Compound	Symmetry	Functional	Electronic contribution to the dielectric constant	Lowest optical phonon frequency at Γ [cm⁻¹]	top of the phonon spectrum at Γ with the LO–TO correction applied [cm⁻¹]	Lowest polar phonon frequency [cm⁻¹]	Static birefringence
rubidium hexafluoronickelate(IV)	Fm$\bar{3}$m	DFT-r2SCAN	2.24	86	675	104	0.00